crystal  space group  case  functional  remark  result
MgCuP  P63mc  -  DFT (PBEsol)  -  harmonic mean of the directional hole effective masses 0.195 m_e; polycrystalline shear modulus in the Voigt-Reuss-Hill approximation 43.90 GPa; E_Hill 114.4 GPa; C11 178.6 GPa; C12 102.3 GPa
Ti3SnO8  Immm  -  HSE06 hybrid DFT  -  harmonic mean of the directional hole effective masses 1.901 m_e; mixing energy relative to SnO2 and TiO2 in the P42/mnm structure 26.86 meV/atom
Mg2Cd6TeSSe6  P1  -  AM05  -  harmonic mean of the directional hole effective masses 0.341 m_e
Ta2VO6  C2/m  -  r2SCAN meta-GGA  doubtful  harmonic mean of the directional hole effective masses 6.351 m_e
Zn3Cd2HgTe6  Cm  -  r2SCAN meta-GGA  -  harmonic mean of the directional hole effective masses 0.224 m_e
Al5P2Sb3  Imm2  -  SCAN+rVV10  -  harmonic mean of the directional hole effective masses 0.316 m_e
RbLiZnO2  C2/m  -  r2SCAN+D4  -  harmonic mean of the directional hole effective masses 1.533 m_e
Cs3K2RbS6  Imm2  -  PBEsol+D3(BJ)  -  harmonic mean of the directional hole effective masses 2.226 m_e; highest phonon frequency at q = 0 for the cell used in the calculation 488.0 cm-1; mixing energy relative to CsRbS2 and CsKS2 in the Imm2 structure -0.511 meV/atom
RbKC2  Pnma  -  rev-vdW-DF2  -  harmonic mean of the directional hole effective masses 2.224 m_e
SnPtS2Se2  Cm  -  rVV10  doubtful: the gap is so narrow that the bands may be inverted  harmonic mean of the directional hole effective masses 0.372 m_e
LiAl3In2S4Se4  P-4  -  r2SCAN meta-GGA  doubtful: two programs disagree under PBEsol  harmonic mean of the directional hole effective masses 1.433 m_e
Hf3S5Te  P31m  ultrathin sheet, 1 layer  DFT-LDA  -  harmonic mean of the directional hole effective masses 0.220 m_e